r2SCAN-D4//ωB97X-D3(BJ) gives the gas-phase reaction Hf(CH3CH(CH3)O)4 + SiH3OH → Hf(CH3CH(CH3)O)3(OSiH3) + CH3CH(CH3)OH (second reactant: a molecular model of a lone silanol, in its smallest model; surface modeled: silica) (remark: not checked against measurements; the saddle lies below the separated products) an activation enthalpy at 298 K (from separated reactants, singlet path) of -47.5 kJ/mol.

PW6B95-D3(BJ)//ωB97X-D3(BJ) gives the gas-phase oxygen transfer Ir(acac)(CO) + N2O → IrO(acac)(CO) + N2 (acac: acetylacetonate) (remark: the same calculation in ωB97M-V missed its lab check on activation energies; strong spin-orbit coupling is left out) an activation enthalpy at 298 K (from separated reactants, triplet path) of 77.5 kJ/mol.

PW6B95-D3(BJ)//ωB97X-D3(BJ) gives RhCl(CO) + N2O → RhOCl(CO) + N2 (O transfer, gas phase) (remark: the same calculation in ωB97M-V missed its lab check on activation energies) an activation enthalpy at 298 K (from separated reactants, triplet path) of 86.1 kJ/mol.

CCSD(T)//PBE0-D3(BJ) gives the gas-phase reaction Sn(OEt)4 + H2O → Sn(OH)(OEt)3 + EtOH (remark: not checked against measurements; the saddle lies below the separated products; the reactants first form a complex; the barrier from the reactants' complex may be much higher) an activation enthalpy at 298 K (one step, from separated reactants) of -8.8 kJ/mol.

ωB97M(2)//ωB97M-V gives the gas-phase reaction MoO2(acac)2 + NH3 → MoO2(NH2)(acac) + Hacac (acac: acetylacetonato) (remark: not checked against measurements; the saddle lies below the separated products; the barrier from the reactants' complex may be much higher) an activation enthalpy at 298 K (one step, from separated reactants) of 28.2 kJ/mol.

r2SCAN-D4//PBE0-D3(BJ) gives the gas-phase reaction BiEt3 + H2O → BiEt2(OH) + C2H6 (remark: not checked against measurements; the barrier from the reactants' complex may be much higher) an activation enthalpy at 298 K (one step, from separated reactants) of 135.3 kJ/mol.

ωB97M-V//PBE0-D3(BJ) predicts that the gas-phase reaction InMe2(NHiPr) → InHMe2 + HN=CMe2 (remark: not checked against measurements) has an activation enthalpy at 298 K (one step) of 118.8 kJ/mol, a Gibbs energy of activation at 298 K and 1 bar (one step) of 123 kJ/mol, a Gibbs energy of activation at 500 K and 1 bar (one step) of 124 kJ/mol and a Gibbs energy of activation at 700 K and 1 bar (one step) of 125 kJ/mol.

PBE0-D3(BJ)//ωB97X-D3(BJ) predicts that the gas-phase addition MoO2F2 + H2 → MoH(O)(OH)F2 (remark: not checked against measurements) has an activation enthalpy at 298 K (from separated reactants, singlet path) of 146.9 kJ/mol.

CCSD(T)//PBE0-D3(BJ) gives the gas-phase reaction Al(dmap)Cl2 → Al(CH3N(CH2)CH3)Cl2 + CH3CHO (dmap: 1-dimethylamino-2-propoxide) (remark: the same calculation in ωB97M-V missed its lab check on main-group barriers; the saddle lies below the separated products) an activation enthalpy at 298 K (one step) of 269.9 kJ/mol.

PBE0-D3(BJ) gives the gas-phase reaction Mg(nPr)2 → MgH(nPr) + propene (remark: not checked against measurements) an activation enthalpy at 298 K (one step) of 122.7 kJ/mol and an activation entropy at 298 K and 1 bar (one step) of -5 J/(mol K).

PW6B95-D3(BJ)//ωB97X-D3(BJ) gives the gas-phase reaction C6H5NH2 + Si(NH2)(OSiH3)3 → NH3 + Si(OSiH3)3(NHC6H5) (second reactant: a molecular model of an amino group on oxide; surface modeled: silicon oxynitride) (remark: not checked against measurements) an activation enthalpy at 298 K (from separated reactants, singlet path) of 105.2 kJ/mol.

r2SCAN-D4//ωB97X-D3(BJ) gives the gas-phase reaction HF + Si(NH2)3 → H + SiF(NH2)3 (second reactant: a molecular model of a K centre, which is a threefold Si with an unpaired electron; surface modeled: silicon nitride) (remark: not checked against measurements) an activation enthalpy at 298 K (from separated reactants, doublet path) of 14.9 kJ/mol.

CCSD(T)//PBE0-D3(BJ) gives the gas-phase reaction Sc(N(CH3)2)3 → Sc(CH3NCH2)(N(CH3)2) + HN(CH3)2 (remark: the same calculation in ωB97M-V missed its lab check on main-group barriers; the saddle lies below the separated products) an activation enthalpy at 298 K (one step) of 154.6 kJ/mol.

ωB97M-V//ωB97X-D3(BJ) gives the gas-phase ligand exchange TiCpCl3 + Si2H6 → TiHCpCl2 + SiH3SiH2Cl (remark: not checked against measurements) an activation enthalpy at 298 K (from separated reactants, singlet path) of 105.2 kJ/mol.

ωB97M(2)//PBE0-D3(BJ) gives the gas-phase reaction Si(NMe2)3(NiPr2) → Si(NHiPr)(NMe2)3 + propene (remark: not checked against measurements) an activation enthalpy at 298 K (one step) of 291.9 kJ/mol.

PBE0-D3(BJ)//ωB97X-D3(BJ) gives the gas-phase ligand-exchange reaction SiH(CH3)3 + BH3 → SiH2(CH3)2 + BH2CH3 (remark: not checked against measurements) an activation enthalpy at 298 K (from separated reactants, singlet path) of 29.6 kJ/mol.

r2SCAN-D4//ωB97X-D3(BJ) predicts that the gas-phase abstraction Ru(chd)(CO)3 + CH3 → Ru(cyclo[CH2CHCHCHCHCH])(CO)3 + CH4 (chd: 1,3-cyclohexadiene) (remark: the same calculation in ωB97M-V missed its lab check on activation energies) has an activation enthalpy at 298 K (from separated reactants, doublet path) of 15.2 kJ/mol.

r2SCAN-D4//PBE0-D3(BJ) gives the gas-phase reaction SiH3(NSi2H6) + NH3 → SiH3(NH2) + disilazane (NSi2H6: disilylamido) (remark: not checked against measurements; the barrier from the reactants' complex may be much higher) an activation enthalpy at 298 K (one step, from separated reactants) of 105.5 kJ/mol.

r2SCAN-D4//ωB97X-D3(BJ) gives the gas-phase protolysis WH2Cp2 + N2H4 → WH2(NH2NH)Cp + CpH (remark: the same calculation in ωB97M-V missed its lab check on activation energies) an activation enthalpy at 298 K (from separated reactants, singlet path) of 125.8 kJ/mol.

PBE0-D3(BJ) gives the gas-phase reaction AgCp + H2O → Ag(OH) + CpH (remark: not checked against measurements; the saddle lies below the separated products; the barrier from the reactants' complex may be much higher) an activation enthalpy at 298 K (one step, from separated reactants) of 17.2 kJ/mol and an activation entropy at 298 K and 1 bar (one step, from separated reactants) of -156 J/(mol K).

PW6B95-D3(BJ)//ωB97X-D3(BJ) predicts that the gas-phase reaction Al(CH3CH(CH3)O)(CH3)2 + Si(OH)(CH3)(OSiH3)2 → Al(OSi(CH3)(OSiH3)2)(CH3CH(CH3)O)(CH3) + CH4 (second reactant: a molecular model of a silanol beside a methyl; surface modeled: a low-k organosilicate) (remark: not checked against measurements) has an activation enthalpy at 298 K (from separated reactants, singlet path) of -49.8 kJ/mol.

r2SCAN-D4//ωB97X-D3(BJ) predicts that the gas-phase oxidative addition MoBr4 + NH3 → MoH(NH2)Br4 (remark: the same calculation in ωB97M-V missed its lab check on activation energies) has an activation enthalpy at 298 K (from separated reactants, singlet path) of 141.1 kJ/mol.

CCSD(T)//PBE0-D3(BJ) predicts that the gas-phase reaction TiCl3(NEt2) → TiHCl3 + EtN=CHMe (remark: not checked against measurements; the saddle lies below the separated products) has an activation enthalpy at 298 K (one step) of 198.5 kJ/mol.

CCSD(T)//ωB97X-D3(BJ) predicts that the reaction of WF6 with HI to form WF5I and HF in the gas phase (remark: the same calculation in ωB97M-V missed its lab check on activation energies; part of the path wasn't followed, so the barrier may be higher; its basis overbinds saddles with such heavy atoms, so the barrier is probably too low) has an activation enthalpy at 298 K (from separated reactants, singlet path) of 124.1 kJ/mol.